Computed values

monoclinic HfMoO5(010) surface (Cm), slab thickness = 7.7 Å by HSE06@PBE (remark: doubtful: the cells may differ in a second way, such as a distortion that only some of them made, so their differences needn't come from the stated change) → calculated bandgap energy 3.85 eV
TiNb2N3 (Cmcm) by PET-OMAD-S (machine-learned potential) → isotropic shear modulus μ (Hill approximation) 155.5 GPa, isotropic Young's modulus in the Voigt–Reuss–Hill (VRH) scheme 393.9 GPa, ν (Hill average) 0.267, polycrystalline P-wave velocity 8.030 km/s, transverse elastic wave velocity in the polycrystal 4.530 km/s, Debye temperature (elastic) 694.7 K
2H-silver cobaltite (P6_3/mmc), neutral Co vacancy defect (v(Co)), 32-atom host supercell, chemical potentials taken from the elemental phases by r2SCAN+rVV10 → defect formation energy 5.05 eV
Ti2CN (R-3m) by PBE → N(E) within ~0.4 eV of E_F 0.318 states/eV per atom
rhombohedral SrCdF4 (R-3m), F-site S (S(F)) (4-fold site), 1-in-16 replacement by PBEsol → M_tot per cell 1 Bohr magnetons, maximum site-projected spin moment 0.530 Bohr magnetons
spinel dilithium tetrachlorozincate by SCAN (remark: doubtful: it includes the strain energy of another functional's geometry) → ΔE_f -1.79 eV per atom
monoclinic ordered LiGeTa0.5Nb0.5O5 (P2_1/m) by SevenNet-l3i5 (machine-learned potential) → volume per atom 12.7 Å³/atom
ZrTa2C3 (Pmmn), (010) surface, 6.8 Å film by MACE-MPA-0 (machine-learned potential) → surface energy 1.99 J/m2
trigonal Ga2AlAs2Sb(11-20) surface (P3m1), slab thickness = 10.3 Å by HSE06 → calculated minimum vertical band gap 1.585 eV
NaFeAs, (100) film, about 8 Å thick (on the ordered crystal's own axes), with Sn for the outermost As by revPBE → total magnetic moment per atom 0.63 μB/atom
trigonal ordered GaTe0.25Se0.5S0.25 (P3m1), neutral Ga vacancy defect (v(Ga)) (site 2 of 4), 32-atom supercell by PBE+D3(BJ) (remark: doubtful) → M_tot per cell 0.333 Bohr magnetons, maximum site-projected spin moment 0.058 Bohr magnetons
Al2B4P5N (C222) by RPBE (remark: doubtful: it includes the strain energy of another functional's geometry) → ΔE_f -0.14 eV per atom